When SrNi₂P₂ (I4/mmm, no. 139) (+1.2% biaxial strain parallel to (110)) is calculated with r²SCAN, the ε_⊥ (normal to the (110) plane) is -1.104 %.
When HfN (hafnium nitride) (F-43m, no. 216) is calculated with revTPSS (remark: doubtful), the mean Fermi speed is 7.579 10⁵ m/s.
We ran r2SCAN+rVV10 on FeB (P-6m2) (+0.75% uniaxial strain along [1-100]) and found that its electronic density of states near the Fermi level (within about 0.2 eV) is 0.405 states/eV per atom, its mean Fermi speed is 3.929 10⁵ m/s, its E_strain is 0.563 meV/atom and its tension-positive uniaxial stress is 3.029 GPa.
We ran r²SCAN on manganese metagermanate ilmenite (-1.5% biaxial strain parallel to (0001)) and found that its lattice parameter a is 4.941 Å, its unit cell dimension c is 14.55 Å, its mass density is 5.685 g/cm³, its avg. NN distance r_NN is 1.906 Å, its smallest first-neighbour distance of manganese is 2.073 Å and its maximum distance from Mn to its first-shell neighbors is 2.313 Å. When unstrained MnGeO3 (ilmenite, R-3) is measured, a = 5.015, c = 14.331 Å. When unstrained MnGeO3 (orthopyroxene, Pbca) is measured, the density is 4.777 g/cm³ (calculated from lattice constants, X-ray diffraction).
When PrRhNiGeSb (P4/nmm, no. 129) is calculated with PET-OMat-S (machine-learned potential), the single-crystal elastic constant C44 is 65.33 GPa, the Voigt-Reuss-Hill Poisson ratio ν_VRH is 0.289, the speed of sound (longitudinal, polycrystalline) is 4.649 km s⁻¹, the polycrystalline transverse sound velocity is 2.531 km s⁻¹ and the Debye temperature (elastic) is 314.7 K.
When Mg2GeSiP4 (I-4) is calculated with PET-OMat-S (machine-learned potential), the single-crystal elastic constant C44 is 47.35 GPa, the Voigt-Reuss-Hill Poisson ratio ν_VRH is 0.289, the speed of sound (longitudinal, polycrystalline) is 6.528 km s⁻¹, the polycrystalline transverse sound velocity is 3.555 km s⁻¹ and the Debye temperature (elastic) is 422.1 K.
When ScTa₂Sn₄ (I4/mmm, no. 139) is calculated with rev-vdW-DF2, the electronic density of states near the Fermi level (within about 0.2 eV) is 0.719 states/eV per atom.
When Ni₄Sn₃Sb (Cm, no. 8) is calculated with GGA-PBEsol, the volume is 17 Å^3/atom.
We ran GGA-PBEsol on Hf₄CoCu₃ (Pmm2, no. 25) and found that its volume is 16 Å^3/atom.
When V₄Ru₃Co (P4/mmm, no. 123) is calculated with SevenNet-0 (machine-learned potential), the lowest optical phonon frequency at Γ (imaginary shown as negative) is 55.68 cm⁻¹.
We ran MEAM (force field) on Pt₃Cu₄ (R3m, no. 160) (P = 3 GPa) and found that its volume is 13 Å^3/atom.
We ran r²SCAN on CdBH₅ (C2/c, no. 15) (-0.5% biaxial strain parallel to (001)) and found that its volume is 10 Å^3/atom.
When TiV2Ta3Ge3 (Amm2) (+2.25% shear strain between [001] and [100]) is calculated with r²SCAN, the calculated energy gap is 0.0 eV.
When La2ZrN2Se2 (I4/mmm) is calculated with PET-OMat-S+D3(BJ) (machine-learned potential), the bulk elastic modulus is 105 GPa.
We ran GGA-PBEsol on Hf3TiTa4Si4 (Amm2) (-3% uniaxial strain along [010]) and found that its volume is 17 Å^3/atom.
When PtIr₃Ge₂ (P-6m2, no. 187) is calculated with GGA-PBEsol, the enthalpy of formation is -0.1 eV/atom.
We ran SevenNet-l3i5 (machine-learned potential) on Tl₃NbO₄ (I-42m, no. 121) and found that its enthalpy of formation is -1.5 eV/atom.
When TaMo₆ (R-3m, no. 166) is calculated with EAM (force field), the lowest optical phonon frequency at Γ (imaginary shown as negative) is 138.7 cm⁻¹.
When Mg₂Sc₃MnS₈ (R-3m, no. 166) (P = 3 GPa) is calculated with PET-OMat-S (machine-learned potential), the volume is 20 Å^3/atom.
We ran DFT-LDA on Ba₅BiPO₂ (Cm, no. 8) (remark: doubtful: it includes the strain energy of another functional's geometry) and found that its enthalpy of formation is -1.7 eV/atom.
When chalcopyrite silver aluminum selenide is calculated with HSE, the absorption edge at α = 10 μm⁻¹ is 3.907 eV, the reflectivity at 589 nm is 18.37 %, the optical constant n at 589 nm is 2.500, the extinction coefficient k at 589 nm is 0.000, the optical constant n at 193 nm is 2.433 and the extinction coefficient k at 193 nm is 1.626. Measurements on it find a refractive index of 2.47 (chalcopyrite).
When Cs₄MgCdSn₂ (Cm, no. 8) is calculated with HSE, the calculated energy gap is 0.7 eV.
When FeCo₁₀Ni (Pmm2, no. 25) (P = 20 GPa) is calculated with EAM (force field), the volume is 10 Å^3/atom.
We ran r²SCAN on Ba₃SrMg₄ (P4/mmm, no. 123) (uniaxial strain ε = +1.5% along [001]) (remark: doubtful) and found that its E_strain is 0.646 meV/atom.
When NaLi₂Y₃S₆ (C2/m, no. 12) is calculated with r2SCAN+SOC, the enthalpy of formation is -2.2 eV/atom.
We ran r²SCAN on Ir₁₂Co₂Ni (I4/m, no. 87) (+0.8% biaxial strain parallel to (001)) and found that its magnetic moment per atom is 0.4 μB/atom.
When Cu2CoSn (F-43m) is calculated with GGA-PBEsol, the volume is 13 Å^3/atom.
When NbVO₅ (P4/nmm, no. 129) (uniaxial strain ε = +2% along [001]) is calculated with HSE, the calculated energy gap is 3.1 eV.
We ran M11 on C8H10N2Se6 (P1) (remark: doubtful) and found that its calculated energy gap is 4.0 eV.
When Zr₄Nb₅ (P-3m1, no. 164) is calculated with AM05, the electronic density of states near the Fermi level (within about 0.2 eV) is 1.291 states/eV per atom.
When Mg₄HgPbSe₄Te₂ (Cm, no. 8) (-3% biaxial strain parallel to (010)) is calculated with GGA-PBEsol, the volume is 30 Å^3/atom.
When FeIr₂Ge (Fm-3m, no. 225) is calculated with AM05 (remark: doubtful: it includes the strain energy of another functional's geometry), the enthalpy of formation is 0.0 eV/atom.